Computed values

According to r2SCAN, orthorhombic SrMg<sub>2</sub>Ir (Cmcm, #63) has a density of 5.64 g/cm³, an energy above competing phases of -17 meV/atom, a cohesive energy of 3.41 eV/atom and a states at Fermi level of 0.48 per eV per atom. At the the study of a defect (r2SCAN, against HSE06's band edges, with one trapped carrier's self-interaction removed) level, a P-on-S substitution (P<sub>S</sub>) in orthorhombic CdAl<sub>2</sub>SeS<sub>3</sub> (Pnma, #62) shows a defect's formation energy in mid-gap, under the growth that favours it of 0.24 eV. According to HSE06+D3, tetragonal HgGaBS<sub>4</sub> (I-4, #82) has a calculated band gap of 2.64 eV. At the r2SCAN+rVV10 level, Sr3O2(OH)2 (R-3m) shows a bulk modulus of 57 GPa.